Calculated properties

trigonal Al2O6W in P-31m, trigonal by DFT-HSE06 → calculated band gap 3.80 eV
orthorhombic GaIn2N2Ni7 in Amm2, orthorhombic by revTPSS → magnetic moment 0.00 μ_B/atom
calcite-type CCdO3 by DFT-r2SCAN → ρ_calc 4.98 g/cm^3, energy above the convex hull of competing phases -186 meV atom⁻¹, atomisation energy per atom 4.95 eV/atom [lab value: density 5 g/cm³ (otavite)]
Si2Te3Se in I-4, Sb on Te's site by the study of a defect (r²SCAN, against HSE06's band edges) → defect formation energy at mid-gap under the most favorable growth conditions 1.52 eV
tetragonal CuNbSi in P4/nmm, tetragonal by DFT-r2SCAN → shear modulus 108 GPa, modulus of elasticity in tension 273 GPa
orthorhombic AlC2Nb4 in Cmcm, orthorhombic, neutral missing Al atom (V_Al), μ_Al at the Al-rich limit by DFT-r2SCAN → E_f 2.11 eV
orthorhombic HfO6W2 in Pbcn, orthorhombic by DFT-r2SCAN → formation energy -2.50 eV/atom
orthorhombic Li4N3Ta(0 1 0) in Ibca, orthorhombic by DFT-r2SCAN → surface formation energy 1.12 J/m²
monoclinic LuO9Ta3 in P2_1/m, monoclinic by HSE06 with spin-orbit coupling → Rashba contribution to the spin texture at the conduction band edge (HSE06) 0.00 %, HSE06 VBM valley splitting 0.000 meV, difference between the minimum direct gap and the fundamental gap (HSE06+SOC) 0.14 eV
tetragonal Al27Mn18Si8 in P4mm, tetragonal, spin-unpolarized by DFT-r2SCAN → calculated band gap 0.00 eV
LuCdAsSe in P3m1, (01-13) surface by r²SCAN+rVV10 → surface formation energy 0.74 J/m²
monoclinic Al3Ga5O14Si(0 1 0) in Cm, monoclinic by DFT-r2SCAN → surface formation energy 1.76 J/m²
monoclinic Ba2C3(1 1 0) in C2/m, monoclinic by the study of adsorption in HSE06+D4 (starting from r²SCAN's structures) → O* adsorption energy ΔE_ads (hybrid DFT, HSE06+D4) -0.58 eV, S* adsorption energy ΔE_ads (hybrid DFT, HSE06+D4) -1.89 eV, E_ads(O) − E_ads(S) (HSE06+D4) 1.30 eV
cubic In4N3Ni12 in Im-3m, cubic by DFT-r2SCAN → magnetic moment 0.00 μ_B/atom
monoclinic AuIn11Se36Si12 in C2, monoclinic by HSE06+D3 → V/N 23.6 Å³/atom
monoclinic AuC2V3 in P2/m, monoclinic by DFT-r2SCAN → compression modulus 214 GPa
tetragonal FeMg4O5 in I4/m, tetragonal by r²SCAN+U → maximum atomic magnetic moment μ_max 3.42 Bohr magnetons, magnetic polarization J 0.00 T, ferromagnetic stabilization energy relative to the lowest competing magnetic order -34 meV per magnetic atom
tetragonal FeSiTb in P4/nmm, tetragonal, compare: mixture by DFT-PBEsol (remark: 4f moments left out) → maximum local magnetic moment (PBEsol) 0.00 Bohr magnetons
orthorhombic K3O4V in Pnma, orthorhombic, H at an interstitial site (H_i) by r²SCAN, against HSE06's band edges → donor energy level below the bottom of the conduction band 1.61 eV, acceptor charge transition level referenced to the VBM 4.31 eV, trap depth of the deepest defect level, relative to the nearest band edge 1.61 eV, ΔE_form(H_i, q = +1, EF = E_VBM) for a H2 gas reservoir -2.04 eV
monoclinic AtCuIn31P31 in Cm, monoclinic by r²SCAN+rVV10 → magnetic moment 0.00 μ_B/atom
tetragonal BeP2Sn in I-42d, tetragonal by DFT-r2SCAN → ρ_calc 3.96 g/cm^3, energy above the convex hull of competing phases 4 meV atom⁻¹, atomisation energy per atom 3.75 eV/atom
alpha-NaOH in Cmcm, scheme: MBD-FI, parts: layers by HSE06+MBD-FI (on r²SCAN+rVV10's structures) (remark: unreliable with an alkali metal) → E_exf (HSE06+MBD-FI) 49.4 meV Å⁻²
orthorhombic B4Mn3Zn(1 1 1) in Pmmm, orthorhombic by DFT-r2SCAN → surface formation energy 1.97 J/m²
orthorhombic B3TiV(1 0 1) in Cmcm, orthorhombic by DFT-PBEsol → WF 4.46 eV